DFT results

According to optB88-vdW//r²SCAN+rVV10, the reaction OH* + AcOH → OAc* + H2O (AcOH = acetic acid) on amorphous Al2O3 surface bearing 7.2 OH groups per nm² (lateral cell area: 1.11 nm²) (remark: r2SCAN+rVV10 missed its lab check on barriers; includes a surface proton's move; one patch of a glass that a learned potential made; the slab has a lower form) has an activation barrier (from the adsorbed state) of 0.53 eV.
According to rev-vdW-DF2//r²SCAN+rVV10, the removal of one surface atom as SiF4(g) on restructured a-SiO2 with F after substituting 2 F for each of 4.1 O atoms per nm² (lateral cell area of 1.45 nm²) (remark: not checked against measurements; a rebuilt layer, which a real surface needn't reach; an upper bound; one patch of a glass that a learned potential made) has a removal energy (at the easiest site found, with any ligands taken from the surface) of 0.72 eV.
According to CCSD(T)//PBE0-D3(BJ), the gas-phase reaction SiH(NMe2)3 + NH3 → Si(NH2)(NMe2)3 + H2 (remark: not checked against measurements; the barrier from the reactants' complex may be much higher) has an activation enthalpy at 298 K (one step, from separated reactants) of 173.1 kJ/mol.
At the PBEsol on HSE06 geometries level, a complex of a carbon vacancy and a silicon-on-carbon antisite in 4H-SiC in No. 186 (4H polytype, charge -1, spin 1/2, on the quasi-cubic site of C and the quasi-cubic site of C, about C1 symmetry, nucleus: Si with 4 Si at 2.17 to 2.22 Å, part of the defect, 3.35 Å from the atom with the most spin) shows a net spin on the atom (in its Voronoi cell) of 0.006 electrons.
At the PBEsol ΔSCF on r²SCAN+rVV10 geometries level, a surface Zr atom (bonded to 6 O, and to Cl of the adsorbate; 1.3 Å below the adsorbate-free surface's top heavy atom; one of 4 alike) beside reacted SiHCl3 (split into Cl2HSi (on O and Zr) and Cl (on Zr)) on bare monoclinic-phase ZrO2 (-111) substrate (surface concentration Γ = 0.75 nm⁻²) (remark: its lab check passed, but had no case like this; other products may be lower; less sure for a transition metal in a compound) shows a core-level Zr 3d5/2 binding-energy shift (relative to the substrate's own line) of 0.07 eV.
According to optB88-vdW//rev-vdW-DF2, SiH2Cl* → SiHCl* + H* on the Si-terminated CoSi2(111) surface (remark: the same calculation in rev-vdW-DF2 missed its lab check) has an activation barrier from the adsorbed reactant of 0.26 eV.
At the optB88-vdW//rev-vdW-DF2 level, the surface reaction CCHC(C)CH(C)O_ads → CCHC(C)CHC_ads + O_ads on single-crystal Ru(10-11) (remark: not checked against measurements) shows a reaction energy (each species adsorbed separately) of -1.68 eV.
According to HSE06 hybrid DFT, Si on Ga's site next to interstitial O in InGaZnO4 in P2/m (with its cations ordered, in its lowest form at each charge) (remark: not checked against measurements) has a change in formation energy at a hydrostatic volume change of -1.5% (charge -1, Fermi level at the valence band top) of 28 meV, a change in formation energy at a hydrostatic volume change of +1.5% (charge -1, Fermi level at the valence band top) of -34 meV, a change in formation energy at -2% biaxial strain in the (001) plane (charge -1, Fermi level at the valence band top) of 397 meV, a change in formation energy at +2% biaxial strain in the (001) plane (charge -1, Fermi level at the valence band top) of -404 meV, a change in formation energy at -1% strain under uniaxial stress along [100] (charge -1, Fermi level at the valence band top) of 36 meV and a change in formation energy at +1% strain under uniaxial stress along [100] (charge -1, Fermi level at the valence band top) of -39 meV.